DFT results

compound  space group  case  functional  remark  result
Si32C16O48H32 supercell representing OSG (SiCOH) with one CH2 bridge per three oxygen bridges  -  reaction Si-C + H2O → Si-OH + H-C of one molecule with one Si-C bond, one site picked for a low-lying TS, d(Si–C) = 1.86 Å, attacked Si bound to 3 O + 1 C, leaving C to 2 H + 2 Si, ∠Si–C–X = 110°, 110°, 112°  rev-vdW-DF2 on r2SCAN+rVV10 geometries  not checked against measurements; the glass is a bond-switching model  E(pre-reaction complex) − E(empty glass) − E(free molecule) -0.50 eV
zinc-blende SiGe  F-43m  K migration by the interstitial mechanism, an ordered alloy, path: the lowest for long-range travel, charge +1  HSE06 hybrid DFT  a rival form or path lies close; not checked against measurements  lowest eigenvalue of the saddle-point elastic dipole tensor relative to the orientation-averaged ground state (positive for lattice expansion) -11.2 eV; second-largest eigenvalue of the migration dipole tensor P_sad − ⟨P_gs⟩, ground state averaged over its orientations, positive sign for dilation 8.3 eV; ΔP_max, largest principal elastic dipole of the transition state after subtracting the orientation-averaged ground-state dipole (positive for dilatation of the crystal) 8.3 eV
gaseous Zr(tBu)(OMe)3  -  -  PBE0-D3(BJ)  -  electric dipole moment 1.91 D; orbital energy of the HOMO -5.87 eV; computed HOMO-LUMO energy gap 5.51 eV; zero-point vibrational energy (ZPVE) 638.6 kJ mol⁻¹; S° at T = 298 K 586 J/(mol K); strongest infrared absorption peak, harmonic wavenumber 1208 cm⁻¹
dissociative attachment process e + FeI(CO)2 → I⁻ + Fe(CO)2 in the gas phase  -  -  r2SCAN-D4//ωB97X-D3(BJ)  not checked against measurements  thermochemical threshold at 0 K 0.18 eV